Computed values

| formula | system | theory | remark | result |
|---|---|---|---|---|
| GaN (wurtzite), Y content 33.3% of cation sites | (0001) film, ε_xx = ε_yy = -3%, single SQS cell (Ga₃₂Y₁₆N₄₈) | r2SCAN | not checked against measurements | lattice constant a 3.303 Å; lattice constant c 5.482 Å |
| Al₀.₆₇Sc₀.₃₃N (wurtzite), La content 8.33% of cation sites | (0001) film, ε_xx = ε_yy = -2%, single SQS cell (Al₂₈Sc₁₆La₄N₄₈) | r²SCAN+rVV10 | not checked against measurements | lattice constant a 3.263 Å; lattice constant c 5.209 Å |
| AlN:As (wurtzite, 4.17% of anion sites substituted) | relaxed lattice, Al₄₈N₄₆As₂ simulation cell | HSE06 | not checked against measurements | lattice constant a 3.141 Å; lattice constant c 5.024 Å |
| zinc blende AlN with Zn on 16.7% of the cation sites and Ta on 8.33% of the cation sites | stress-free, one quasi-random Al36Zn8Ta4N48 cell | r²SCAN+rVV10 | not checked against measurements | lattice constant a 4.442 Å |